First-principles data

trigonal BiAlB2O6 (P-31c, no. 163); HSE06; calculated least direct gap: 5.63 eV; calculated band gap with spin-orbit coupling: 4.42 eV
AgCuCdSiSe4 (I-4); r²SCAN; binding energy of a hydrogen-like donor: 12.5 meV; orbital radius of a hydrogen-like donor: 52.2 Å; static permittivity that screens a point charge: 11.1